monoclinic MgPb2SnSe4 [C2/m] by r2SCAN -> hole mass (harmonic mean over directions) 0.208 m_e
tetragonal Cs2MgI2Cl2 [I4/mmm], uniaxial strain ε = -2.25% along [100] by r2SCAN -> energy relative to the unstrained cell 1.237 meV/atom, uniaxial stress, positive in tension -0.476 GPa
rhombohedral Zn3Sn2S3Se2 [R3m], 2 GPa by PBEsol -> lattice constant a 3.766 Å, lattice constant c 47.08 Å, density 5.923 g/cm³, mean distance to the nearest neighbour 2.593 Å, mean distance from the Zn site to its 6 nearest neighbours 2.579 Å
tetragonal K2GaH5 [P4/mmm] by GW (G₀W₀@HSE06) -> calculated band gap 3.47 eV
tetragonal Ti2HfBi [P4/mmm], lattice parameters set to Ti2TaBi values by PET-OMat-S (machine-learned potential) -> lowest optical phonon at the zone centre (negative if imaginary) 102.4 cm⁻¹
InGa3PAs3 [Pmm2] by LDA -> volume 22.7 Å³ per atom
CuPt-ordered In2PAs [R3m] by optB88-vdW -> calculated band gap 0.00 eV
tetragonal KNa4CuO2Se [P4/mmm], uniaxial strain ε = -1.5% along [001] by HSEsol -> calculated band gap 2.79 eV